Simulation summary

Calculations on SiH2Cl2 adsorbed on Ru/Si-terminated CsCl-type RuSi(110) precovered with 2.1 tmm per nm² (0.97 nm² cell, tmm: trimethylenemethane) with rev-vdW-DF2 (remark: the surface itself rearranges; the layer rearranges into a higher form than its reference, and a lower one may exist; an adsorbed state may be short-lived; it may split as it lands) yield a shortest interfacial Si–Ru bond, adsorbate Si to surface Ru of 2.38 Å, a shortest interfacial H–Ru bond, adsorbate H to surface Ru of 1.68 Å, a longest Cl-Si bond length in the adsorbate of 2.11 Å and a longest Si-H bond length in the adsorbate of 1.76 Å. With PBEsol ΔSCF on r2SCAN+rVV10 geometries, we obtain for an N atom (in C4H11NSi; bonded to 2 C and Si, and to Mo of the surface) of reacted SiH3(NEt2) (split into C4H11NSi (on Mo) and 2 × H (on Mo)) on pristine Mo(110) (coverage 0.89 × 10¹⁴ cm⁻²) (remark: not checked against measurements; other products may be lower) a core-level N 1s binding-energy shift (relative to N bonded to 2 C and Si in gaseous SiH3(NEt2), after adding the adsorbate-free surface's work function) of -0.21 eV. With r2SCAN meta-GGA, we obtain for a single interstitial Ca atom in a-La2Si2O7 (charge 0 e, most stable site in each amorphous cell, cell-averaged) (remark: not checked against measurements; a learned potential made the glass) an insertion energy relative to bulk Ca of -1.04 eV and an insertion energy relative to an isolated Ca atom of -3.15 eV. With r2SCAN meta-GGA, we obtain for C diffusion along the coincidence interface of Cu(111) with Ru(0001) (matched at 13:12 surface cells, rotated by 16.1°, Ru strained by -2.7% and -2.7%) (remark: this method missed its lab check; an idealized interface) an energy difference between interstitial C and the most stable state of C there of 0.00 eV. Calculations on an O atom (bonded to 2 In and 2 Zn; 2.42 Å from the defect) at an O vacancy with one H 2.7 Å away (charge -1; as H on metal; the missing O was bonded to 1 In, 1 Ga and 1 Zn; the metals nearest to the vacant site are In at 1.3 Å, Ga at 1.6 Å, Zn at 2.7 Å, In at 3.1 Å and Ga at 3.4 Å) in a-InGaZnO4 (cooling rate 270 K/ps) with LAK on r2SCAN geometries (remark: such values missed their lab check; a learned potential made the glass; metals trap two of the electrons, and in HSE06 such forms are almost never as stable as charge +1) yield a C_Q(¹⁷O) of 1.79 MHz. With r2SCAN+rVV10, we obtain for the reaction Si-O + NH3 → Si-NH2 + H-O of one molecule with one Si-O bond in non-crystalline Y2Si2O7 (single site picked for low TS energy, d(Si–O) = 1.61 Å, attacked Si coordination 4 O, leaving O coordination 1 Si + 2 Y, angles to the bond at that O = 120°, 130°) (remark: a learned potential made the glass; other bonds change too; rough, as the saddle's unstable mode wasn't resolved; the attacked bond doesn't fully break; a higher saddle may lie on the way) a zero-point energy correction to the transition-state energy relative to the free gas and the empty glass of 0.09 eV. With DLPNO-CCSD(T)/CBS//B3LYP-D4 plus ωB97M-V/SMD solvation, we obtain for the aqueous cleavage of the Si-Si bond of Si(SiH3)(OH)2-SiH3 (a cluster model of silicon) by water (1 further explicit water, in pure water, associative path) (remark: this method missed its lab check) a Δ‡G at 25 °C (greatest increase from the reactants or any preceding local minimum) of 126.3 kJ/mol and a per-bond log10 TST rate (rate in s⁻¹) in water alone at T = 25 °C of -9.3. Calculations on S bound to the Mo vacancy in trimolybdenum silicide (Mo3Si) (Pm-3n) (S adjacent to 6 Mo and 3 Si) with r2SCAN meta-GGA (remark: not checked against measurements) yield an E_b of interstitial S to the vacancy (no ZPE, E_b > 0 for attraction) of 5.74 eV and a vacancy trapping energy of interstitial sulfur with zero-point correction (positive when trapping is favorable) of 5.77 eV. Calculations on the reaction O-H* + O-Sn(NMe2)3* → (O)2Sn(NMe2)2* + HNMe2 (later ligand exchange; following O-H* + Sn(NMe2)4 → O-Sn(NMe2)3* + HNMe2; the grafted Sn is bonded to two O and one OH of the surface) on hydroxylated m-HfO2(001) (7.6 bridging OH nm⁻²) (computational cell spanning 1.06 nm^2) with HSE06-D3(BJ)//r2SCAN+rVV10 yield a calculated initial band gap E_g of the thin slab with its surface states of 3.62 eV, an E_HOMO (slab, vs. vacuum, before reaction) of -5.36 eV, an E_LUMO of the slab vs. vacuum (before the step) of -1.74 eV, a calculated E_LUMO − E_HOMO of the thin slab in the TS configuration (surface states counted) of 3.94 eV, a calculated gap between the highest occupied and lowest unoccupied levels of the reacted thin slab (surface states included, any gaseous product removed) of 4.42 eV and a post-reaction HOMO level of the slab relative to E_vac (any gaseous by-product removed) of -5.77 eV. Calculations on an O atom (in Cl3HMoO2; bonded to H, O and Mo; donating an H bond to O) of the adsorbed product of the step O-MoCl4* + H2O2 → O-MoCl3(OOH)* + HCl (earlier: MoCl5 binds at O-H and loses Cl as HCl) on (101) surface of α-cristobalite SiO2 with a single-silanol density of 4.9 nm⁻² (coverage 0.61 × 10¹⁴ cm⁻²) with r2SCAN ΔSCF on r2SCAN+rVV10 geometries (remark: not checked against measurements; the product may have lower forms; less sure, as electrons probably drifted into a level that the hole pulls down) yield an O 1s XPS chemical shift vs. O bonded to both H and O in the free H2O2 molecule of -0.61 eV and a screening part of the O 1s BE shift vs. the O with H and O neighbors in gaseous H2O2 of -2.56 eV. With optB88-vdW//rev-vdW-DF2, we obtain for the reaction ScCp2Cl* → ScCpCl* + (Cp)* on Al/Sc-terminated Al3Sc(111) precovered with 10.3 Sc per nm² (2.03 nm² cell) (remark: the same calculation in rev-vdW-DF2 missed its lab check on clean surfaces' barriers; the program warned about an electronic state; DFT didn't follow the whole path; it binds differently on the clean surface; the clean surface's value is doubtful) a coverage-induced shift of the transition-state energy from its clean-surface value, both relative to the gas phase of -1.74 eV. Calculations on O replacing N next to Hf replacing Al (O(N)–Hf(Al)) in wurtzite aluminum nitride (charge 0, atom: Hf with 4 N at 2.03 to 2.93 Å and 1 O at 2.11 Å, part of the defect) with HSE06 ΔSCF on r2SCAN geometries (remark: such values missed their lab check, which had only other elements; the frozen core may make Hf's shifts 10 to 20% too large) yield a Hf 4f core-level binding energy shift relative to substitutional Hf on the Al site in charge state +1 of -1.34 eV. With r2SCAN on r2SCAN+rVV10 geometries, we obtain for a surface Si atom (bonded to 3 C, and to N of the adsorbate; 0.1 Å below the adsorbate-free surface's top heavy atom) beside intact adsorbed aniline on 4H-SiC slab with a bare (11-20) face (coverage 0.93 × 10¹⁴ cm⁻²) a ground-state Bader charge of Si of 2.78 e and a final-state Bader charge of Si, including the core-hole charge of 1.96 e. Calculations on one Mg adatom at the A step of Al(111), the step with a square microfacet with RPBE (remark: the same calculation in r2SCAN+rVV10 missed its lab check on metal adatoms) yield an adsorption energy at the base of the step, with respect to an isolated atom (negative means binding) of -1.389 eV. Calculations on NiCl2* on Ni(111) with detailed balance with unit sticking on r2SCAN+rVV10//rev-vdW-DF2 (remark: the same calculation in rev-vdW-DF2 missed its lab check on binding energies) yield a base-10 logarithm of the desorption rate constant in s⁻¹ at 200 °C of -17.1, a base-10 logarithm of the desorption rate constant in s⁻¹ at 300 °C of -11.3 and a base-10 logarithm of the desorption rate constant in s⁻¹ at 400 °C of -7.2. Calculations on a single interstitial Ge atom in a-Hf41Si11N48 (relaxed from the largest voids, site-averaged) with r2SCAN meta-GGA (remark: a learned potential made the glass) yield a Bader charge of Ge at its equilibrium site of -0.44 e, a volume of the Bader basin of Ge at its resting site of 21.9 Å³, an atomic magnetic moment of Ge at a local energy minimum of 0 μ_B and a minimum interatomic distance to Ge at its resting site of 2.09 Å. Calculations on the reaction (CH3)2NNH2* → CH3N(CH2)NH2* + H* on Ir(111) precovered with 2.9 CH2CHCH2 per nm² (1.03 nm² cell) with harmonic transition-state theory on RPBE//rev-vdW-DF2 (remark: the layer rearranges into a higher form than its reference, and a lower one may exist; may be too fast, as any rise to the separated fragments isn't counted; the reactant is unbound in this method, so this means little) yield a log10(k_f/s⁻¹) at 200 °C of 7.6, a log10(k_f/s⁻¹) at 300 °C of 8.6 and a log10(k_f/s⁻¹) at 400 °C of 9.3. With binary-encounter-Bethe (BEB) theory on G0W0 levels//ωB97X-D3(BJ), we obtain for gaseous Ag(CO) (name: carbonylsilver) (remark: not checked against measurements) an electron-impact ionization rate constant (Maxwellian EEDF, T_e = 2 eV) of 8.6e-16 m³/s, an electron-impact ionization rate constant (Maxwellian EEDF, T_e = 3 eV) of 4.1e-15 m³/s, an electron-impact ionization rate constant (Maxwellian EEDF, T_e = 5 eV) of 1.8e-14 m³/s and an electron-impact ionization rate constant (Maxwellian EEDF, T_e = 10 eV) of 7.3e-14 m³/s. Calculations on one impact of a neutral 15 eV He atom on bare W(100) surface (normal incidence, aim line 1.86 Å off one topmost W and 1.91 Å off a second topmost W, 0 K) with PBEsol on r2SCAN geometries (remark: not checked against measurements; a longer run might end differently; one trajectory, not a mean; too near zero to tell its sign) yield a net energy change after the He impact: relaxed slab with the He plus whatever left it at rest, minus pristine slab plus free He of -0.03 eV. Calculations on SiH2OC(CH3)(CHC(CH3)(O))* → acac* + SiH2* on Co/Si-terminated CoSi2(110) (acac: acetylacetonate) with optB88-vdW//rev-vdW-DF2 (remark: the same calculation in rev-vdW-DF2 missed its lab check) yield a reaction barrier measured from the adsorbed reactant of 0.81 eV. Calculations on a Ge dangling bond (backed by three Ge) near the interface of GeO2 on Ge(111) (0.8 Å into the Ge from interface 2) with TASK (remark: one site in one model; one charge is only metastable; the same calculation in HSE06 failed its lab check on Si and SiC) yield an ε(+1/0) − E_VBM, Ge of -0.49 eV. With HSE06 hybrid DFT, we obtain for a H interstitial defect next to Ga replacing Ti (H(i)–Ga(Ti)) in rutile titanium dioxide (charge -1, spin 1/2, about C1 symmetry, nucleus: Ti with 6 O at 1.86 to 2.05 Å, 2.88 Å from the atom with the most spin) (remark: not checked against measurements) an e²qQ/h of ⁴⁷Ti of 19.9 MHz and a quadrupolar asymmetry parameter η_Q of 0.18. Calculations on an ordered monolayer of the phosphonic acid C6H7O3P (R-PO(OH)2 → RPO3H* + H*, R = phenyl, H* on a surface anion) on bare (10-10)-oriented GaN surface (coverage 2.43 molecules nm⁻², 2 per surface cell) with rev-vdW-DF2 (remark: protons moved, so the layer isn't quite the equation's product) yield an average number of bonds formed with the substrate of 2 per molecule and an average distance from the adsorbate's O to the surface Ga atoms it is bonded to of 1.86 Å. With ωB97M-V/SMD//B3LYP-D4, we obtain for the Si–O cleavage of Si(CH3)2(OH)–OSi(OH)3 by the HO2⁻ anion in water, with the O–O bond of the anion intact, as a cluster model of low-k organosilicate (3 extra explicit H2O, [etchant] = 1 M, associative pathway) (remark: this method missed its lab check) a gas-phase electronic energy component of the Gibbs free energy of activation at 25 °C of 71.8 kJ/mol, an implicit-solvent correction to the activation free energy at 25 °C of -1.4 kJ/mol, a ΔZPVE term in ΔG‡ (25 °C) of -6.0 kJ/mol, a thermal enthalpy term in the activation free energy at 25 °C of 2.1 kJ/mol and an entropic component of the activation free energy (−TΔS, 25 °C) of -4.6 kJ/mol.